Simulation summary

With DFT-r2SCAN, we obtain for GeF<sub>3</sub> (space group R-3) (remark: without LO-TO splitting) a highest optical phonon frequency at Γ of 616 1/cm.

Calculations on Na<sub>3</sub>NpO<sub>4</sub>(OH)<sub>2</sub>·2H<sub>2</sub>O (space group P2<sub>1</sub>/c) with DFT-r2SCAN (remark: without LO-TO splitting) yield a highest optical phonon frequency at Γ of 3491 1/cm.

With r²SCAN+rVV10, we obtain for PdO<sub>2</sub> (space group R-3m) (remark: without LO-TO splitting) a highest optical phonon frequency at Γ of 597 1/cm.

With r²SCAN+U, we obtain for BaMnAs<sub>2</sub>O<sub>8</sub> (space group C2/m) (remark: without LO-TO splitting) a highest optical phonon frequency at Γ of 913 1/cm.